ZnHfO$_{3}$ (R$\bar{3}$, #148) by SevenNet-0 (machine-learned potential) (remark: without LO-TO splitting) → highest optical phonon frequency at Γ 634 1/cm
Nb$_{3}$V$_{2}$Cr (Cmmm, #65), +1.2% biaxial strain in the (001) plane by LAK → electronic density of states near the Fermi level (within about 0.2 eV) 1.349 states/eV per atom